Simulation summary

SnAt2 (R-3m) by rVV10 -> enthalpy of formation -0.59 eV atom⁻¹
RuNi8 (I4/mmm) by DFT-PBEsol -> average DOS within approximately ±0.2 eV of the Fermi level 1.446 states/eV per atom, spin polarization ratio near the Fermi energy -34.46 %, highest spin moment of any atom 1.004 μ_B
Pt4Cd3Al (I4/mmm) by DFT-HSE06 -> volume 16.4 Å3/atom
Cs2NaRhF6 (Fm-3m) by DFT-r2SCAN -> computed minimum vertical band gap 2.485 eV